Y2BaSi3O10 (P2_1/m, no. 11) by GW (G₀W₀@r2SCAN) => calculated bandgap energy 7.77 eV
LiBBr4 (P-42c) by r2SCAN+rVV10 => formation energy from the elements -0.92 eV atom⁻¹
NiZr3Si2 (Pnma, no. 62) by r2SCAN => real dielectric function ε1(633 nm) 1.5, ε″(633 nm) 20
BiGaIn4 (P4/mmm, no. 123) by r2SCAN => unscreened Drude plasma frequency ħω_p 8.42 eV, smallest principal Drude plasma energy ħω_p 7.95 eV, lowest plasmon energy 11.49 eV, plasmonic FOM (−Re ε/Im ε) at 633 nm 1.9, total solar absorptance of an opaque surface 12 %, visible light transmission (VLT) through a 10 nm film 15 %
PbRb2Cl6 (Fm-3m, no. 225) by r2SCAN+rVV10 shifted to the HSE06 gap => static refractive index n(0) 1.84, optical permittivity ε_opt 3.40, index of refraction at 589 nm 1.93, absorption threshold for vertical transitions at α = 1 μm⁻¹ 2.71 eV, calculated energy difference ΔE (absorption onset minus band gap) 0.42 eV, absorption threshold for vertical transitions at α = 10 μm⁻¹ 3.34 eV
Ga2CuRu (P4/mmm, no. 123) by r2SCAN => reflection dip wavelength λ_dip 460 nm, reflectance at the dip 43 %
Zn5NiSc (P4/mmm, no. 123) by r2SCAN => bare plasma frequency ωpl 5.32 eV, root-mean-square Fermi velocity 5.96 ×10⁵ m/s, bulk resistivity × electron mean free path 10.9 ×10⁻¹⁶ Ω m², smallest principal plasma frequency 5.15 eV, maximum plasma frequency 5.41 eV, resistivity × MFP along the best axis 10.4 ×10⁻¹⁶ Ω m²
Ba2Mg3In4 (Cmce) by r2SCAN => occupation n_5p per Ba atom 6.0, DOS-weighted average of E − EF over occupied Ba 5p states -13.96 eV, occupation n_5s per In atom 1.5, DOS-weighted average of E − EF over occupied In 5s states -5.21 eV, occupation n_5p per In atom 2.9, DOS-weighted average of E − EF over occupied In 5p states -1.91 eV
InCdLi6 (Amm2, no. 38) by r2SCAN => nearest-neighbour Li–Li distance 2.71 Å, first-neighbor distance r(Li–Cd) 2.82 Å, first-neighbor distance r(Li–In) 2.84 Å
Ta3TiSc3N8 (R-3m, no. 166) by r2SCAN => CIELAB lightness 57, CIE a* 32, b* -5, C*ab 33
CaFeV(P2O7)2 (P1) by r2SCAN+U => m* of holes at 3° from the a-axis 8.1 m_0
Rh4ScB4 (P4_2/nmc, no. 137) by r2SCAN => CIELAB lightness 77, CIE a* 0.00, b* -2, C*ab 2
Cd2LiK3H8 (P-3m1, no. 164) by r2SCAN => ⟨V_Bader⟩(K) 21.5 Å3, ⟨V_Bader⟩(Li) 4.1 Å3, ⟨V_Bader⟩(Cd) 24.2 Å3, ⟨V_Bader⟩(H) 13.3 Å3
ErNaCl4 (P2/c, no. 13) by r2SCAN+rVV10 => electric field gradient (EFG) Vzz at sodium nuclei -0.40 ×10²¹ V/m², Na quadrupolar asymmetry parameter ηQ 0.16, absolute value of the nuclear quadrupole coupling constant of sodium 1.01 MHz, highest ν_NQR(Na) 0.506 MHz
Ga3Pt2Pd5 (C2/m, no. 12) by r2SCAN => incompressibility 182 GPa
VTeS2 (P2/m, no. 10) by r2SCAN+rVV10 => Bader partial charge averaged over V sites 1.56 e, Bader partial charge averaged over Te sites 0.07 e, Bader partial charge averaged over S sites -0.81 e
ScYB4 (P6/mmm, no. 191) by r2SCAN => cell volume per atom 11.1 Å^3/atom
TlCuMnTe2Se (P21/m) by r2SCAN+rVV10 => calculated E_gap with SO coupling 0.00 eV
Co2TaMg (P4/mmm, no. 123) by r2SCAN => average interband contribution to Im(ε) in the 800–2500 nm range 20
TiFeSbO6 (P4_2nm, no. 102) by r2SCAN+U => rigidity modulus 108 GPa, elastic modulus 278 GPa, Poisson ratio 0.28, D_calc 5.44 g cm⁻³, incompressibility K 212 GPa, elastic anisotropy index Aᵁ 1.3
PtPb2Br8 (C2/m, no. 12) by r2SCAN+rVV10 => electric field gradient (EFG) Vzz at lead nuclei 28.8 ×10²¹ V/m², Pb quadrupolar asymmetry parameter ηQ 0.71
MgAgGa4 (P2/m) by r2SCAN => width of the hyperbolic frequency range 0.00 eV, average interband contribution to Im(ε) in the 800–2500 nm range 64
Al3Ga2Ag4 (P3m1, no. 156) by r2SCAN => ρλ along the worst axis 13.1 ×10⁻¹⁶ Ω m²
MnYSr2S5 (Cmc2_1, no. 36) by r2SCAN => formation energy relative to the convex hull 60 meV per atom, cohesive energy Ec 4.83 eV atom⁻¹, D_calc 3.70 g cm⁻³